| formula | system | theory | remark | result |
|---|---|---|---|---|
| Si(100)-(2×1) passivated with one Cl per dimer atom (two per dimer) | etch step (*Ge)SiCl3 → *GeCl + SiCl2(g) (SiCl2 leaving; once the site has reacted with 2 Cl2; Ge in place of two of the site's Si neighbours), 1.18 nm² slab cell | transition-state theory on HSE06-D3(BJ)//r2SCAN+rVV10 | r2SCAN+rVV10 missed its lab check on barriers; includes the strain of a crowded layer | log10 of the first-order rate constant k (s⁻¹) for crossing the barrier at 25 °C -8.8; log10 of the first-order rate constant k (s⁻¹) for crossing the barrier at 250 °C 0.7; log10 of the first-order rate constant k (s⁻¹) for crossing the barrier at 600 °C 5.7 |
| Ir65O35 with an amorphous structure | generated by melt quenching | DFT-PBEsol | its elements have begun to separate, so it may depend on the cell's size; a learned potential made the glass | minimum O–O interatomic distance 2.26 Å; shortest d(O–Ir) 1.81 Å; minimum Ir–Ir interatomic distance 2.41 Å |